First-principles data

Q: What does rev-vdW-DF2 give for CH₃O on Ir(211) with 1.6 preadsorbed MeCp ligands per nm² (supercell area of 1.82 nm²)?
A: The shortest O–Ir bond length between adsorbate and surface is 2.10 Å, the length of the C–H bond in the adsorbed state is 1.10 Å and the length of the C–O bond in the adsorbed state is 1.44 Å.